| Compound | Space group | Case | Functional | Remark | Surface energy [J m-2] |
|---|---|---|---|---|---|
| Ta$_{4}$Cr intermetallic | I4/m, tetragonal | (100) face, t$_{film}$ = 10.8 Å | HSE06 | doubtful: it includes the strain energy of another functional's geometry | 3.2 |